formula	space group	theory	result
GdPd2Pb	Fm-3m	DFT-r2SCAN	mass density 11.77 g/cm^3; cohesion energy 4.46 eV/atom; density of states at the Fermi level 0.52 per eV per atom
YCu2BeSi	I4mm	DFT-PBE	mass density 5.61 g/cm^3; signed distance to the hull of all other phases (positive above) 53 meV atom⁻¹; cohesion energy 4.31 eV/atom; density of states at the Fermi level 0.39 per eV per atom
Rb$_{2}$Na$_{4}$O$_{3}$	#166	r2SCAN+rVV10	mass density 3.11 g/cm^3; cohesion energy 2.90 eV/atom
LuSeF	#62	DFT-HSE06	calculated smallest valence-to-conduction band separation at the same k-point 4.24 eV